When Rb2P3N3 (space group #69) is calculated with BEEF-vdW, the electron effective mass m* is 0.69 m_e.
When K2H6GeO6 (space group #148) is calculated with DFT-PBEsol, the electron effective mass m* is 0.42 m_e.
When ScLaGeO5 (space group #15) is calculated with DFT-r2SCAN, the electron effective mass m* is 0.55 m_e.
We ran DFT-r2SCAN on BaCs2Cl2Br2 (space group #139) and found that its electron effective mass m* is 0.43 m_e.
When Ag3VS2Te2 (space group Cmm2) is calculated with DFT-PBEsol (remark: doubtful), the electron effective mass m* is 1.38 m_e.
We ran BEEF-vdW on GaIrNbLi (space group #216) and found that its electron effective mass m* is 0.30 m_e.
We ran DFT-r2SCAN on Po3TeSe8 (space group C2) and found that its electron effective mass m* is 0.15 m_e.
We ran WC on AlGa3Zn2O8 (space group #166) and found that its electron effective mass m* is 0.26 m_e.